DFT results

With PBE-D3(BJ), we obtain for SiO2 with ATO topology at 340 K and 8 bar an energy above the quartz form of 8.5 kJ/mol per T.
Calculations on AlPO4 (framework type CAN) at T = 480 K and p = 6 bar with PBE-D3(BJ) yield an energy above the quartz form of 10.4 kJ/mol per T.
Calculations on ATO-type AlAsO4 at 300 K and 2.5 bar with PBE-D3(BJ) yield an energy above the quartz form of 10.9 kJ/mol per T.